Computed values

Task: estimate the rev-vdW-DF2 result for OH on Co(0001) (simulation cell of 0.85 nm² in the surface plane) (remark: not checked against measurements; at best metastable in rev-vdW-DF2).
Answer: mean formation energy per adsorbate (11.8 per nm², against H2O(g) and H2(g)) -0.28 eV and mean formation energy per adsorbate (14.1 per nm², against H2O(g) and H2(g)) -0.16 eV

Task: estimate the optB88-vdW//rev-vdW-DF2 result for atomic oxygen adsorbed on molybdenum (110) with C6H6 preadsorbed at 1.1 per nm² (simulation cell of 1.75 nm² in the surface plane) (remark: the same calculation in rev-vdW-DF2 missed its lab check on clean surfaces).
Answer: formation energy (against H2O(g) and H2(g)) -1.95 eV